Simulation summary

With r2SCAN with spin–orbit coupling, we obtain for electrons in KMgBO3 in P213 a peak relaxation-time-normalized power factor at 300 K of 3.0 ×10¹⁰ W/(m K² s), a peak relaxation-time-normalized power factor at 600 K of 8.5 ×10¹⁰ W/(m K² s) and a peak relaxation-time-normalized power factor at 900 K of 15 ×10¹⁰ W/(m K² s).

With r2SCAN+rVV10 and r2SCAN, we obtain for monoclinic Ag$_{2}$CdGeTe$_{2}$Se$_{2}$ in C2 (remark: signs depend on the cell's orientation) a piezoelectric modulus d$_{34}$ of -1.5 pC/N and a piezoelectric modulus d$_{36}$ of -4.1 pC/N.

With r2SCAN with spin–orbit coupling, we obtain for electron transport in orthorhombic CdSiN$_{2}$ in Pna2$_{1}$ a peak relaxation-time-normalized power factor at 300 K of 2.3 ×10¹⁰ W/(m K² s), a peak relaxation-time-normalized power factor at 600 K of 6.4 ×10¹⁰ W/(m K² s) and a peak relaxation-time-normalized power factor at 900 K of 12 ×10¹⁰ W/(m K² s).

With r²SCAN, we obtain for rhombohedral Li$_{7}$SbO$_{6}$ in R3 a mean Li on-site force constant of 87 N/m, a mean Sb on-site force constant of 610 N/m and a mean O on-site force constant of 195 N/m.

With r²SCAN, we obtain for orthorhombic BaGeOF$_{4}$ in Pbcm (T/K = 300) a median group velocity of heat-carrying phonons along the direction of lowest thermal conductivity of 1.7 km s⁻¹ and a median lifetime of the phonons responsible for heat conduction along the hardest heat-flow direction of 9.9 ps.

Calculations on rhombohedral Sb$_{2}$Te$_{2}$S in R$\bar{3}$m with HSE06 with spin–orbit coupling yield an intrinsic σ/τ at 300 K of 0.015 ×10¹⁸ per Ω m s, an intrinsic σ/τ at 600 K of 0.20 ×10¹⁸ per Ω m s and an intrinsic σ/τ at 900 K of 0.74 ×10¹⁸ per Ω m s.

Calculations on tetragonal Sr$_{6}$N$_{2}$Te$_{3}$ in I4/mmm with HSE06 with spin–orbit coupling yield an intrinsic carrier concentration n$_{i}$ at T = 900 K of 1.1e+16 cm^-3.

Calculations on tetragonal HfTi$_{2}$Pd$_{4}$Sb$_{4}$ in I$\bar{4}$2m with r²SCAN yield a Fröhlich polaron constant α of conduction electrons of 0.269, an E$_{b}$ (electron polaron) of 7.0 meV, a Fröhlich coupling constant α for holes of 0.173, a h⁺ polaron binding energy of 4.5 meV, a hole-polaron mass m$_{pol}$ of 0.73 mₑ and an effective longitudinal optical phonon frequency of 26 meV.